First-principles data

polar o-phase (Pca21) ZrO₂ (001) film with 6 layers of metal ions and vacuum on both sides, polar axis c, 1×2 cell, with 2 × (OH⁻ added on the positive face and H⁺ added on the negative face), doped with 2 In for Zr and 1 O vacancy per 53 Å² cell, dopants in the outermost cation layer at the polarization's positive face / PBEsol on r2SCAN+rVV10 geometries (remark: the same calculation in r2SCAN+rVV10 missed its lab check; includes a lasting rearrangement of the host; includes a rearrangement of a face with the dopants in the middle) / In segregation energy relative to the film centre, negative when favourable: -0.155 eV per In
a free-standing (101) film of 6 cation layers cut from anatase (I41/amd) TiO2, 2×1 cell, bare, doped with 2 In for Ti and 1 O vacancy per 39 Å² cell, dopants in the outermost cation layer / r2SCAN on r2SCAN+rVV10 geometries (remark: the same calculation in r2SCAN+rVV10 missed its lab check) / In segregation energy relative to the film centre, negative when favourable: -0.219 eV per In